Formula  Symmetry  System  Functional  Remark  Result
Ag-Zn compound AgZn₃  P6̄m2  +3.6% biaxial strain in the (0001) plane  PET-OMAD-S (machine-learned potential)  -  energy relative to the unstrained cell 15.91 meV/atom; mean in-plane stress, positive in tension 4.581 GPa
Mn₂CdSiO₆  P3̄m1  -  MACE-MPA-0 (machine-learned potential)  not the ground state; without LO-TO splitting  top optical phonon 666 cm-1